First-principles data

formula; symmetry; case; functional; result
MgZnO2; Pmc21, #26; Ta_Mg, alloy with an ordered atomic arrangement; r2SCAN meta-GGA; "Ta–O nearest-neighbour bond length for charge +3 1.88 angstrom; Ta off-site displacement, q = +3 0.07 angstrom"
monoclinic ZrO2; P21/c, #14; Ta_i; DD-RSH-CAM; "Ta–O nearest-neighbour bond length for charge 0 2.06 angstrom; Ta–O nearest-neighbour bond length for charge -1 2.07 angstrom"
rhombohedral LaAlO3; R-3c, #167; Ta_La; DD-RSH-CAM; "Ta–O nearest-neighbour bond length for charge +2 1.99 angstrom; Ta off-site displacement, q = +2 0.61 angstrom; Ta–O nearest-neighbour bond length for charge +1 2.04 angstrom; Ta off-site displacement, q = +1 0.85 angstrom; Ta–O nearest-neighbour bond length for charge 0 2.09 angstrom; Ta off-site displacement, q = 0 0.80 angstrom"